{"formula": "ordered Sn0.5Ge1.5C3", "sg": "R3m, No. 160", "xc": "rSCAN", "density of states N(E) averaged over approximately EF ± 0.2 eV [states/eV per atom]": 0.158}
{"formula": "Ta2Cr", "sg": "I4/mmm", "xc": "PBEsol", "density of states N(E) averaged over approximately EF ± 0.2 eV [states/eV per atom]": 1.139, "average band velocity magnitude at EF [10⁵ m/s]": 3.920, "Voigt–Reuss–Hill shear modulus [GPa]": 46.40, "modulus of elasticity (Hill average) [GPa]": 130.2, "elastic stiffness coefficient c11 [GPa]": 347.1, "elastic stiffness coefficient c12 [GPa]": 155.9}
{"formula": "TiPd2", "sg": "I4/mmm, No. 139", "xc": "PBEsol+SOC", "density of states N(E) averaged over approximately EF ± 0.2 eV [states/eV per atom]": 0.719, "average band velocity magnitude at EF [10⁵ m/s]": 3.174}
{"formula": "ordered In0.75Ga0.25As", "sg": "I4/mmm, No. 139", "case": "under 0.5 GPa pressure", "xc": "r2SCAN", "density of states N(E) averaged over approximately EF ± 0.2 eV [states/eV per atom]": 0.532}